Compound  Functional  Enthalpy change for the reaction at 298 K [kJ mol⁻¹]
gas-phase reaction CHCCHCCF2 → CHCCCCF2 + H  r2SCAN+rVV10//PBE0-D3(BJ)  305.0